DFT-r2SCAN predicts that an In atom (bonded to 5 O and 1 H; to 5 O without the defect; 2.04 Å from the defect) at an O vacancy holding one H (charge +1; as H on metal; the missing O was bonded to 2 In, 1 Ga and 1 Zn; nearest metals Ga at 2.0 Å, In at 2.0 Å, In at 2.5 Å, Zn at 2.8 Å and Zn at 3.5 Å) in amorphous InGaZnO4 with a low mass density of 4.75 g cm⁻³ (remark: not checked against measurements; a learned potential made the glass; without the cell's charged background, about 0.2 eV higher per unit of positive charge; with the core hole its sign may differ) has an initial-state In 1s binding-energy shift (relative to its element's mean in the defect-free film) of 0.89 eV and an initial-state In 1s binding-energy shift (relative to the same atom without the defect) of 0.48 eV.